DFT results

[DFT (r2SCAN)] ordered Ta0.75Nb0.25Mo (P4/mmm, tetragonal): bulk modulus B0 = 238 GPa
[r2SCAN+U] ScNiTeO6 (P4_2nm, tetragonal): bulk modulus B0 = 168 GPa
[DFT (r2SCAN)] Ir4Ge5 (P2_1/m, monoclinic): bulk modulus B0 = 183 GPa
[r2SCAN+rVV10] Au2Cs2Se3 (C2/c, monoclinic): bulk modulus B0 = 17 GPa
[DFT (r2SCAN)] ZrCoNiAl (F-43m): bulk modulus B0 = 158 GPa
[DFT (r2SCAN)] LaAu2Ge2 (I4/mmm): bulk modulus B0 = 100 GPa
[DFT (r2SCAN)] La2Y5Sc2 (P-1): bulk modulus B0 = 35 GPa
[r2SCAN+U] Na2MnGeF6 (R3): bulk modulus B0 = 51 GPa
[DFT (r2SCAN)] Ga4Co5V (P4/mmm, tetragonal): bulk modulus B0 = 185 GPa
[DFT (r2SCAN)] Ac(HF)(BF4)2F (P21/m): bulk modulus B0 = 31 GPa
[DFT (r2SCAN)] Sr2ZnCoO2S2 (P3m1): bulk modulus B0 = 71 GPa
[r2SCAN+rVV10] C7H8S (P2_1/c, monoclinic): bulk modulus B0 = 11 GPa
[DFT (r2SCAN)] FeW8 (I4/mmm, tetragonal): bulk modulus B0 = 296 GPa
[r2SCAN+rVV10] AgAsP2Se6 (R-3, rhombohedral): bulk modulus B0 = 26 GPa
[r2SCAN+rVV10] Cd3BeTe4 (P-43m): bulk modulus B0 = 46 GPa
[DFT (r2SCAN)] Ni4Ag2Si7 (C2/m): bulk modulus B0 = 153 GPa
[DFT (r2SCAN)] V2Mg2CuO8 (P2_1/c, monoclinic): bulk modulus B0 = 113 GPa
[DFT (r2SCAN)] CuCoLa2C (P4/mmm, tetragonal): bulk modulus B0 = 85 GPa
[DFT (r2SCAN)] Sn3FeSr (I4mm, tetragonal): bulk modulus B0 = 50 GPa
[DFT (r2SCAN)] PdFeV6 (Pm-3, cubic): bulk modulus B0 = 199 GPa
[DFT (r2SCAN)] Al7Fe5Sc (Imm2, orthorhombic): bulk modulus B0 = 128 GPa
[DFT (r2SCAN)] Heusler AlTiZr2: bulk modulus B0 = 104 GPa
[r2SCAN+rVV10] GeVTe6 (C2/m, monoclinic): bulk modulus B0 = 25 GPa
[DFT (r2SCAN)] CuY3Ge3 (C2/m, monoclinic): bulk modulus B0 = 88 GPa
[DFT (r2SCAN)] Ga3Na4Si3O12Br (P-43n, cubic): bulk modulus B0 = 60 GPa
[DFT (r2SCAN)] ZnRb2H4 (Pnma, orthorhombic): bulk modulus B0 = 17 GPa
[DFT (r2SCAN)] DyTiO3Cl (C2/m): bulk modulus B0 = 103 GPa
[DFT (r2SCAN)] SmGa (Cmcm): bulk modulus B0 = 65 GPa
[DFT (r2SCAN)] ZnAsF5 (C2/c, monoclinic): bulk modulus B0 = 25 GPa
[DFT (r2SCAN)] PtCa2 (Fm-3m, cubic): bulk modulus B0 = 47 GPa
[r2SCAN+U] FeSrP2O7 (P2_1/c, monoclinic): bulk modulus B0 = 70 GPa
[r2SCAN+rVV10] TeSe2 (P1, triclinic): bulk modulus B0 = 21 GPa